Si(001)-2x1:H containing one C atom in the subsurface position right below the reaction site, reaction SiH2(g) + H* → SiH3* (insertion in a surface bond) at a surface Si atom, cell cross-section 2.36 nm² parallel to the surface by ωB97M-V//r2SCAN+rVV10 (remark: not checked against measurements; a structure isn't fully relaxed) => energy of the product relative to the separated reactants -2.64 eV
CaSb2 (P2_1/m), after r2SCAN structural relaxation, unit cell with b < a < c by r2SCAN + Boltzmann transport with a constant mean free path (remark: this method missed its lab check; without dispersion, so weakly bound layers or chains may lie too far apart; a component's sign depends on the scattering that is assumed; the bands' parts of the mean Hall coefficient nearly cancel, so unequal scattering could change even its sign; so anisotropic that a polycrystal's value can lie far from the mean) => direction-averaged ordinary low-field Hall coefficient RH at 295 K (negative for electrons) 8.32 ×10⁻¹⁰ m³/C
bond-switching model of amorphous SiO2 at normal density, reaction Si-O + HF → Si-F + H-O of one molecule with one Si-O bond, local geometry of one site selected for a low transition state: Si–O 1.64 Å, Si–O–Si 129°, 4 O nearest neighbours at the attacked Si, 2 Si at the leaving O by r2SCAN+rVV10 (remark: not checked against measurements; the glass is a bond-switching model) => E(pre-reaction complex) − E(empty glass) − E(free molecule) -0.60 eV
Si(100)-(2×1), with one F on each dimer atom, etch step (*Si)2SiF2 + H2O(g) → (*Si)SiF2(OH) + *SiH (H2O breaking the Si-Si back bond; once the site has reacted with 1 F2), 1.18 nm² cell by HSE06-D3(BJ)//r2SCAN+rVV10 (remark: not checked against measurements) => E_ads of the reactant (negative if bound) -0.45 eV, E(product) − E(separated reactants) -0.88 eV, relative energy of the product at the best site found (separated reactants as zero) -0.91 eV
InGaZnO4 (P2/m), Sn on Ga's site next to a vacancy of Zn, Ga and Zn ordered in rows, charge -1, atom: O with 2 Ga at 1.83 to 1.84 Å and 1 Zn at 2.12 Å, 2.1 Å from the defect by HSE06 ΔSCF on r2SCAN geometries (remark: such values missed their lab check) => ΔEB(O 1s) relative to the same site in the perfect lattice -1.16 eV, O 1s core-level shift with respect to the site-averaged pristine bulk value -0.89 eV
perovskite-phase SrHfO3 with Sc occupying 1 of the Hf sites and F occupying 1 of the O sites in 8 formula units, most stable configuration found, fully relaxed cell, P1 symmetry by r2SCAN+rVV10 (remark: not checked against measurements) => relative contribution of O orbitals to the VB edge 0.94, Hf contribution to the conduction band minimum 0.81, Sr contribution to the conduction band minimum 0.10, O contribution to the conduction band minimum 0.06
thermal ALD of Mo on Mo(110) from MoO2(acac)2, then chd, doses: 10 Pa for 2 s then 100 Pa for 10 s, with 5 s purges, acac: acetylacetonate, chd: 1,3-cyclohexadiene by a mean-field microkinetic model on optB88-vdW//rev-vdW-DF2 (worse than guessing on published processes) (remark: this model missed its lab check; the model has no sink for the precursor's carbon, so any that stays limits growth; no growth of Mo, with solid C favoured; that may be false, as this functional puts deposition too far uphill) => net per-cycle Mo growth at 100 °C 0.00 atoms/nm², net per-cycle Mo growth at 200 °C 0.00 atoms/nm², net per-cycle Mo growth at 300 °C 0.00 atoms/nm², net per-cycle Mo growth at 400 °C 0.00 atoms/nm²
Mn at the Σ13 (510)[001] STGB in fcc Cu, Γ = 1/0.98 atoms/nm² by r2SCAN meta-GGA (remark: this method missed its lab check) => segregation energy at the most stable site, relative to a substitutional site in bulk Cu (negative = favorable segregation) -0.60 eV